1. Bi1 Mg3 Sb1 in P3m1, (0001)-plane biaxial strain: -1.6%: DFT-r2SCAN (remark: doubtful: the k-points may have missed a band edge, or a crossing of bands) calculated band gap 0.6 eV
2. KYBiTaO6 in P4mm: HSE06@PBE calculated band gap 3.1 eV
3. Ag3 In3 Pb1 Sb1 in Pm: revPBE calculated band gap 0.0 eV
4. Cs2BiSbO4 in C2, C2 order with 33% unlike pairs: HSE06@PBE calculated band gap 3.2 eV
5. ordered Ge₀.₈₇₅Si₀.₁₂₅ in P3m1, (0001)-plane biaxial strain: +3%: DFT-HSE06 (remark: doubtful: the step to a band edge, which was taken from another method's bands, may not hold here) calculated band gap 0.0 eV
6. La1 Mg1 O4 Y1 in I4mm, under 6 GPa pressure: GW (G₀W₀@PBE) calculated band gap 4.2 eV
7. HCl in I4mm, at 3 GPa: GW (G₀W₀@LDA) calculated band gap 7.8 eV
8. ordered Hg₀.₅Zn₀.₅SnSe₂ in P4/nmm: rVV10 calculated band gap 0.0 eV
9. AlGaAs2 in P3m1: RPBE calculated band gap 0.6 eV
10. Cl3 Sc1 in P6₃/m: rev-vdW-DF2 calculated band gap 3.1 eV
11. 8H-SiC in P63mc: HSE06@PBE calculated band gap 2.7 eV; vs experimental value: band gap = 2.86 eV (8H, indirect, exciton gap)
12. TaTiSi2 in P21/m: DFT-PBEsol calculated band gap 0.0 eV
13. Bi1 Cr1 O3 in R32: DFT-r2SCAN calculated band gap 1.0 eV; vs experimental value: Bi1 Cr1 O3 (C2/c): band gap = 2.7 eV (approximate value)
14. In1 S1, atomically thin sheet, +3.2% in-plane uniaxial strain perpendicular to the shortest lattice vector: HSE06+D3(BJ)-ATM calculated band gap 2.6 eV
15. wurtzite BN: DFT-HSE06 calculated band gap 6.6 eV; vs experimental value: BN (phase not stated): band gap = 6.4 eV (300 K, indirect)
16. rock-salt AlAs in Fm-3m, +3% biaxial strain in the (001) plane: DFT-PBEsol calculated band gap 0.0 eV; vs experimental value: unstrained AlAs (F-43m): band gap = 2.16 eV (approximate)